Calculated properties

Mo (Im-3m), free-standing 0.45 nm thick (110) film, 2 atomic layers by PBEsol on rescaled r²SCAN geometries (remark: this method missed its lab check on elements' work functions) -> work function 4.49 eV